DFT results

* CsTaSe3 (space group Cmc21): r2SCAN formation energy from the elements -1.18 eV atom⁻¹